[r²SCAN on r²SCAN+rVV10 geometries] clean (101̄0) surface of wurtzite ZnO, W atom (in F4W; bonded to 4 F, and to 2 O of the surface) of the adsorbed product of the step WF5* → WF4* + F* (earlier: WF6 dissociates at its bond to F), surface concentration Γ = 0.75 nm⁻² (remark: the product may have lower forms): ground-state q_Bader(W) = 3.23 e